Calculations on MgO6P2 (C2/c, no. 15) with DFT (r2SCAN) yield an ε_inf of 2.47, an ionic contribution to the dielectric constant of 2.92, a refractive index n of 1.57, a linear birefringence of 0.038, an electronic zero-frequency reflectivity R(0) of 0.049 and an electronic polarizability αe of 8.31 Å³ per formula unit. Experimentally, MgO6P2 (amorphous) has a refractive index of 1.4974 (at 546.06 nm, melt-quenched glass).
With DFT (r2SCAN), we obtain for O5TeZn2 (C2/c, no. 15) an ε_inf of 4.16, an ionic contribution to the dielectric constant of 10.7, a refractive index n of 2.04, a linear birefringence of 0.052, an electronic zero-frequency reflectivity R(0) of 0.117 and an electronic polarizability αe of 10.9 Å³ per formula unit.
Calculations on orthorhombic PSi (Cmc21, no. 36) with r2SCAN and r2SCAN+rVV10 yield an ε_inf of 8.45, an ionic contribution to the dielectric constant of 0.82, a refractive index n of 2.91, a linear birefringence of 0.536, an electronic zero-frequency reflectivity R(0) of 0.238 and an electronic polarizability αe of 7.07 Å³ per formula unit.
With r2SCAN and HSE06, we obtain for KGdP4O12 (C2/c) an ε_inf of 2.55, a refractive index n of 1.60, a linear birefringence of 0.011, an electronic zero-frequency reflectivity R(0) of 0.053, an electronic polarizability αe of 19.4 Å³ per formula unit and an ωLO,max of 1352 cm-1.
With hybrid DFT (HSE06), we obtain for tetragonal C2Sr an ε_inf of 3.27, a refractive index n of 1.81, a linear birefringence of 0.163, an electronic zero-frequency reflectivity R(0) of 0.083 and an electronic polarizability αe of 5.89 Å³ per formula unit.
With hybrid DFT (HSE06), we obtain for Ag4AlF7 (C2/m, no. 12) an ε_inf of 2.71, a refractive index n of 1.65, a linear birefringence of 0.048, an electronic zero-frequency reflectivity R(0) of 0.060 and an electronic polarizability αe of 14.5 Å³ per formula unit.
Calculations on Ba3O9Te2 (P63/mmc, no. 194) with DFT (r2SCAN) yield an ε_inf of 3.58, an ionic contribution to the dielectric constant of 12.3, a refractive index n of 1.89, a linear birefringence of 0.019, an electronic zero-frequency reflectivity R(0) of 0.095 and an electronic polarizability αe of 23.7 Å³ per formula unit.
Calculations on SrO2 (Pnma) with hybrid DFT (HSE06) yield an ε_inf of 2.83, a refractive index n of 1.68, a linear birefringence of 0.142, an electronic zero-frequency reflectivity R(0) of 0.065 and an electronic polarizability αe of 4.12 Å³ per formula unit.
With hybrid DFT (HSE06), we obtain for TiRuTe (F-43m) an ε_inf of 15.5, a refractive index n of 3.94, a linear birefringence of 0.000, an electronic zero-frequency reflectivity R(0) of 0.354 and an electronic polarizability αe of 11.2 Å³ per formula unit.
Calculations on BK2LiO3 (C2, no. 5) with hybrid DFT (HSE06) yield an ε_inf of 2.41, a refractive index n of 1.55, a linear birefringence of 0.048, an electronic zero-frequency reflectivity R(0) of 0.047 and an electronic polarizability αe of 7.22 Å³ per formula unit.
Calculations on MgV2O4 (C2/c) with hybrid DFT (HSE06) yield an ε_inf of 4.50, a refractive index n of 2.12, a linear birefringence of 0.106, an electronic zero-frequency reflectivity R(0) of 0.129 and an electronic polarizability αe of 9.56 Å³ per formula unit.
Calculations on CsSiB3O7 (Pna21) with hybrid DFT (HSE06) yield an ε_inf of 2.36, a refractive index n of 1.54, a linear birefringence of 0.050, an electronic zero-frequency reflectivity R(0) of 0.045 and an electronic polarizability αe of 12.1 Å³ per formula unit.
Calculations on Ag2AlGaO4 (I-4, no. 82) with hybrid DFT (HSE06) yield an ε_inf of 3.75, a refractive index n of 1.94, a linear birefringence of 0.030, an electronic zero-frequency reflectivity R(0) of 0.102 and an electronic polarizability αe of 11.9 Å³ per formula unit.
With hybrid DFT (HSE06), we obtain for BaGaO7YZn3 (P63mc, no. 186) an ε_inf of 3.53, a refractive index n of 1.88, a linear birefringence of 0.003, an electronic zero-frequency reflectivity R(0) of 0.093 and an electronic polarizability αe of 19.6 Å³ per formula unit.
With DFT (r2SCAN), we obtain for LiO12P4Sm (C2/c, no. 15) an ε_inf of 2.61, an ionic contribution to the dielectric constant of 3.47, a refractive index n of 1.61, a linear birefringence of 0.015, an electronic zero-frequency reflectivity R(0) of 0.055 and an electronic polarizability αe of 18.8 Å³ per formula unit.
Calculations on YNiF5 (C2/c) with r2SCAN+U and HSE06 yield an ε_inf of 2.18, an ionic contribution to the dielectric constant of 4.19, a refractive index n of 1.48, a linear birefringence of 0.022, an electronic zero-frequency reflectivity R(0) of 0.037 and an electronic polarizability αe of 6.73 Å³ per formula unit.
Calculations on O6Ti2W (C2/m, no. 12) with r2SCAN+U and HSE06 yield an ε_inf of 9.03, an ionic contribution to the dielectric constant of 49.7, a refractive index n of 3.00, a linear birefringence of 0.234, an electronic zero-frequency reflectivity R(0) of 0.251 and an electronic polarizability αe of 16.7 Å³ per formula unit.
Calculations on Cd4Al6O12Te (I-43m) with DFT (r2SCAN) yield an ε_inf of 3.29, an ionic contribution to the dielectric constant of 3.76, a refractive index n of 1.81, a linear birefringence of 0.000, an electronic zero-frequency reflectivity R(0) of 0.084 and an electronic polarizability αe of 37.4 Å³ per formula unit.
With r2SCAN and r2SCAN+rVV10, we obtain for gamma-Cl2Zn an ε_inf of 3.04, an ionic contribution to the dielectric constant of 2.86, a refractive index n of 1.74, a linear birefringence of 0.065, an electronic zero-frequency reflectivity R(0) of 0.073 and an electronic polarizability αe of 6.83 Å³ per formula unit. In the lab, Cl2Zn (α, I-42d) shows a refractive index of 1.713 (at 589 nm, higher of two principal indices).
Calculations on jarosite-type Fe3H6KO14Se2 with hybrid DFT (HSE06) yield an ε_inf of 3.24, a refractive index n of 1.80, a linear birefringence of 0.076, an electronic zero-frequency reflectivity R(0) of 0.082 and an electronic polarizability αe of 28.5 Å³ per formula unit.
With hybrid DFT (HSE06), we obtain for Ba2ZnIrO6 (Fm-3m) an ε_inf of 5.60, a refractive index n of 2.37, a linear birefringence of 0.000, an electronic zero-frequency reflectivity R(0) of 0.165 and an electronic polarizability αe of 19.2 Å³ per formula unit.
With DFT (r2SCAN), we obtain for alpha-CdCrO4 an ε_inf of 3.87, an ionic contribution to the dielectric constant of 4.19, a refractive index n of 1.97, a linear birefringence of 0.152, an electronic zero-frequency reflectivity R(0) of 0.106 and an electronic polarizability αe of 10.0 Å³ per formula unit.
With DFT (r2SCAN), we obtain for double perovskite LiBa2ReO6 (Fm-3m) an ε_inf of 4.30, an ionic contribution to the dielectric constant of 20.6, a refractive index n of 2.07, a linear birefringence of 0.000, an electronic zero-frequency reflectivity R(0) of 0.122 and an electronic polarizability αe of 16.8 Å³ per formula unit.
Calculations on scheelite DyO4V with DFT (r2SCAN) yield an ε_inf of 4.64, an ionic contribution to the dielectric constant of 10.7, a refractive index n of 2.15, a linear birefringence of 0.098, an electronic zero-frequency reflectivity R(0) of 0.134 and an electronic polarizability αe of 9.22 Å³ per formula unit.